V_O + F near the Si4O5N2/Si(001) interface, within non-crystalline Si4O5N2, 4.7 Å from interface no. 1 by r²SCAN (remark: one site in one model; the defect moves or rebonds away from this site; its rebonding leaves an atom further out short of a bond; not checked against measurements) -> binding energy (positive if bound) relative to a free F atom (charge +1 before and after) 6.09 eV, binding energy (positive if bound) relative to a free F atom (Fermi level at the VBM of Si) 6.09 eV
GaAlSb2 in P-4m2, W on Ga's site, an ordered alloy by r2SCAN+rVV10 with HSE06 band edges (remark: spin-orbit coupling matters here, and is left out; less sure for a partly filled d or f shell) -> transition level above valence band (+1/0) 0.68 eV, transition level below conduction band (+1/0) 0.41 eV
the gas-phase ligand exchange AlH(CH3)2 + Si(CH3)3(N(CH3)2) → Al(N(CH3)2)(CH3)2 + SiH(CH3)3 by r2SCAN-D4//ωB97X-D3(BJ) (remark: not checked against measurements) -> activation enthalpy at 298 K (from separated reactants, singlet path) -20.9 kJ/mol
single Cl adatom on unpassivated W-terminated WC(0001) by rev-vdW-DF2 (remark: the same calculation in r2SCAN+rVV10 missed its lab check on barriers) -> hopping diffusion barrier in the easiest direction 0.632 eV
non-crystalline In–Ga–Zn oxide with [In]:[Ga]:[Zn] = 1:1:4, O atom (bonded to 1 Ga and 2 Zn at 1.81 to 1.95 Å), melt-quench model no. 5, without defects by HSE06 on r2SCAN geometries (remark: such values missed their lab check; a learned potential made the glass) -> quadrupole coupling C_Q of ¹⁷O -4.45 MHz
amorphous In-Zn oxide (In:Zn = 1:5), O atom (of a hydroxyl; neighbours Zn at 2.06 Å (which has 4 O), Zn at 2.07 Å (4 O), Zn at 2.09 Å (4 O); H at 0.970 Å; 0.97 Å from the defect) at interstitial H (charge +1; as a hydroxyl; nearest metals Zn at 2.4 Å, Zn at 2.5 Å, Zn at 2.5 Å, Zn at 2.6 Å and Zn at 2.7 Å), 1 eV broadening, energy scale calibrated to ZnO's measured peak by r2SCAN with half a core hole (remark: not checked against measurements; a learned potential made the glass; includes a lasting rearrangement of the glass) -> peak cross-section of the O K-edge absorption (1st of 2 peaks) 1.29 Mb, peak cross-section of the O K-edge absorption (2nd of 2 peaks) 0.67 Mb
2H-WS2 (P63/mmc) with Os on 4.17% of the W sites (7.7×10²⁰ cm⁻³), bulk layered crystal, periodic array of neutral dopants, at the undoped r2SCAN+rVV10 lattice, site symmetry mm2, no spin-orbit coupling by TASK on r2SCAN+rVV10 geometries (remark: not checked against measurements) -> calculated band gap of the undoped host 1.374 eV
clean Ta(110), surface Ta atom (bonded to 10 Ta, and to Cl of the adsorbate; level with the adsorbate-free surface's top heavy atom) beside reacted ClF3 (split into Cl (on Ta) and 3 × F (on Ta)), adsorbate coverage of 0.81 per nm² by PBEsol ΔSCF on r2SCAN+rVV10 geometries (remark: its lab check passed, but had no case like this; other products may be lower) -> core-level Ta 4f7/2 binding energy (from the Fermi level, calibrated to one measured line) 22.07 eV, core-level Ta 4f7/2 binding-energy shift (relative to the substrate's own line) 0.50 eV